Within r²SCAN+rVV10, the reaction HfCl4 → HfCl3* + Cl* on clean TiC(100) (1.21 nm² periodic slab model) (remark: this method missed its lab check on barriers) is found to have a surface reaction barrier starting from the adsorbed state of 1.75 eV and a TS energy relative to separated reactants of -1.09 eV. The etch step (*Si)2(*SiH)Si(OH) + HF(g) → (*Si)2SiF(OH) + *SiH2 (HF breaking the Si-Si dimer bond) on (2×1) Si(100) with H on every dimer atom, one each (in-plane supercell area: 1.18 nm2) was studied in r²SCAN+rVV10 (remark: this method missed its lab check on barriers), where its E(TS) − E(adsorbed state) equals 1.59 eV, its TS energy relative to separated reactants equals 1.05 eV and its reverse barrier equals 2.64 eV. The reaction H(g) + H* → H2(g) (abstraction by a radical) at a surface Ga atom on H-covered GaN(0001) (H on three top atoms in four, 1.05 nm² cell) was studied in r²SCAN+rVV10 (remark: this method missed its lab check on barriers; no saddle was found), where its E$_a$ (relative to the path's starting point) equals 0.00 eV and its overall energy barrier including desorption (largest rise from any state to a later one) equals 0.24 eV. Within PBE0-D3(BJ) on r²SCAN+rVV10 geometries, the reaction Si-CH3 + NH3 → Si-NH2 + CH4 of one molecule with one Si-CH3 bond in hydrogenated amorphous silicon carbonitride (a-SiCN:H, 39 at.% H, Si$_{36}$N$_{22}$C$_{28}$H$_{54}$ cell) (scission of a representative 1.87 Å bond, with 2 N and 2 C around the attacked silicon and 3 H and 1 Si around the leaving carbon, whose other bonds lie 107°, 111° and 115° from it) (remark: barely checked against measurements; the glass is a bond-switching model; other bonds change too; probably about 0.2 eV too low, to judge by coupled cluster on molecules; includes the molecule's move from another atom, where it may react more easily) is found to have an activation energy relative to the molecule's lowest-energy state next to the bond of 1.48 eV.